Computed values

RuCa2LiO6 (space group I4/m), -0.8% uniaxial strain along [110] by hybrid DFT (HSE06) (remark: doubtful: the cells may differ in a second way, such as a distortion that only some of them made, so their differences needn't come from the stated change) -> maximum atom-resolved spin moment 0.564 Bohr magnetons, strain energy per atom -19.34 meV atom⁻¹, applied uniaxial stress (σ > 0 for tension) 0.587 GPa
Sn4CaSe5 (space group R-3m), +3.6% shear strain between [0001] and [11-20] by DFT (PBEsol) -> strain energy per atom 5.178 meV atom⁻¹, shear stress 1.742 GPa
ZnCdSi2As4 (space group I-4) by PBEsol+D3 -> elastic-constant Debye temperature TD 320.2 K
SrIr2Si2 (space group I4/mmm), -1.5% uniaxial strain along [100] by HSEsol -> mean density of states in a window of roughly ±0.2 eV centred on EF 0.205 states/eV per atom
In2PdIrMg4 (space group P-6m2) by DFT (r2SCAN) -> mean density of states in a window of roughly ±0.2 eV centred on EF 0.486 states/eV per atom, Hill-averaged shear modulus GH 29.29 GPa, aggregate Young's modulus Y (VRH) 78.72 GPa, c11 150.6 GPa, c12 96.55 GPa, c13 41.07 GPa
SnTe, nanosheet by DFT (PBEsol) -> electron affinity 3.44 eV
CdFe6Ta (space group P4/mmm) by LAK -> calculated E_gap 0.00 eV
Rb2GeClBr5 (space group I4mm), +1.6% biaxial strain in the (001) plane by hybrid DFT (HSE06) -> calculated E_gap 2.24 eV